DFT results

PET-MAD-S 1.6 (machine-learned potential) predicts that zinc-blende BP [F-43m] (-3% biaxial strain in the (111) plane) has an E_strain of 31.64 meV atom⁻¹ and an average in-plane normal stress (+ tensile, − compressive) of -15.33 GPa.
PBE predicts that fluorite CaF2 (-0.5% biaxial strain parallel to (001)) has an E_strain of 0.396 meV atom⁻¹ and an average in-plane normal stress (+ tensile, − compressive) of -0.878 GPa.
Stillinger-Weber (force field) gives hexagonal GaN (+0.8% biaxial strain parallel to (11-20)) an E_strain of 1.767 meV atom⁻¹ and an average in-plane normal stress (+ tensile, − compressive) of 3.053 GPa.
MACE-MPA-0 (machine-learned potential) predicts that zinc-blende Sn0.5Ge0.5 (+0.8% biaxial strain parallel to (001)) has an E_strain of 0.649 meV atom⁻¹ and an average in-plane normal stress (+ tensile, − compressive) of 0.452 GPa.
PBE+D3 predicts that CuAu-ordered Ga2PAs [P-4m2] (+0.75% biaxial strain in the (001) plane) has an E_strain of 0.888 meV atom⁻¹ and an average in-plane normal stress (+ tensile, − compressive) of 0.874 GPa.
rigid-ion Morse (force field) predicts that B1 MgO (+2% (111) biaxial strain, out-of-plane dimension fixed) has an E_strain of 9.156 meV atom⁻¹ and an average in-plane normal stress (+ tensile, − compressive) of 7.339 GPa.
MACE-MPA-0 (machine-learned potential) gives NbSiAs [P4/nmm, #129] (+1% biaxial strain parallel to (001)) an E_strain of 3.849 meV atom⁻¹ and an average in-plane normal stress (+ tensile, − compressive) of 3.760 GPa.
r2SCAN gives BN [F-43m, #216] (uniaxial strain ε = -1% along [110]) an E_strain of 1.851 meV atom⁻¹ and a uniaxial stress (+ tensile, − compressive) of -9.564 GPa.
PET-OMat-S (machine-learned potential) gives NaMgAs (sodium magnesium arsenide) [P4/nmm, #129] (+2% biaxial strain parallel to (001)) an E_strain of 3.650 meV atom⁻¹ and an average in-plane normal stress (+ tensile, − compressive) of 1.191 GPa.
r2SCAN+rVV10 gives AlBN2 [Cm, #8] (-1% biaxial strain parallel to (001)) an E_strain of 3.420 meV atom⁻¹ and an average in-plane normal stress (+ tensile, − compressive) of -5.810 GPa.
WC predicts that half-Heusler TiCoSb (-1.2% biaxial strain parallel to (001)) has an E_strain of 4.904 meV atom⁻¹ and an average in-plane normal stress (+ tensile, − compressive) of -3.985 GPa.
PBEsol gives fcc Au (-2% biaxial strain parallel to (001)) (remark: doubtful) an E_strain of 3.004 meV atom⁻¹.
PET-OMat-S (machine-learned potential) predicts that MoP (molybdenum phosphide) [P-6m2, #187] (+4.5% biaxial strain parallel to (10-10)) has an E_strain of 77.85 meV atom⁻¹ and an average in-plane normal stress (+ tensile, − compressive) of 17.64 GPa.
optB88-vdW gives otavite (CdCO3) (uniaxially strained by +1.5% along [0001], zero transverse strain) an E_strain of 0.783 meV atom⁻¹ and a uniaxial stress (+ tensile, − compressive) of 1.438 GPa.
RPBE gives ordered AlP0.5As0.5 [P-4m2, #115] (+1.5% biaxial strain parallel to (001)) an E_strain of 3.507 meV atom⁻¹ and an average in-plane normal stress (+ tensile, − compressive) of 1.642 GPa.
PBEsol predicts that TiSiC2 [R3m, #160] (+2% biaxial strain parallel to (0001)) has an E_strain of 10.51 meV atom⁻¹ and an average in-plane normal stress (+ tensile, − compressive) of 7.485 GPa.
PBEsol gives PbTiO3 (lead titanium oxide) [P4mm, #99] (+3% (001) biaxial strain, out-of-plane dimension fixed) an E_strain of 21.98 meV atom⁻¹ and an average in-plane normal stress (+ tensile, − compressive) of 8.883 GPa.
r2SCAN+D4 predicts that ordered ZnSe0.5Te0.5 [P-4m2, #115] (-1.2% biaxial strain parallel to (001)) has an E_strain of 1.666 meV atom⁻¹ and an average in-plane normal stress (+ tensile, − compressive) of -0.954 GPa.
GFN1-xTB (tight binding) gives 2H-MoSSe (-1% biaxial strain parallel to (0001)) (remark: doubtful: it relaxed to a cell whose proportions differ from the given one's by over 8%) an E_strain of 2.007 meV atom⁻¹ and an average in-plane normal stress (+ tensile, − compressive) of -1.724 GPa.
BLYP predicts that wurtzite LiI (sheared by +4.5% between the [11-20] and [0001] axes) has an E_strain of 1.178 meV atom⁻¹ and a τ of 0.233 GPa.
WC gives hexagonal diamond Si [P63/mmc, #194] (-1.5% biaxial strain parallel to (10-10)) an E_strain of 6.083 meV atom⁻¹ and an average in-plane normal stress (+ tensile, − compressive) of -3.254 GPa.
PET-OMat-S (machine-learned potential) gives B6P [R-3m] (+1.2% biaxial strain in the (0001) plane) an E_strain of 4.061 meV atom⁻¹ and an average in-plane normal stress (+ tensile, − compressive) of 6.051 GPa.
Tersoff (force field) gives 3C-SiC [F-43m, #216] (+0.5% biaxial strain parallel to (001)) an E_strain of 0.673 meV atom⁻¹ and an average in-plane normal stress (+ tensile, − compressive) of 2.072 GPa.
optB88-vdW gives graphite (C) [P63/mmc, #194] (+1% biaxial strain parallel to (0001)) an E_strain of 6.259 meV atom⁻¹ and an average in-plane normal stress (+ tensile, − compressive) of 11.74 GPa.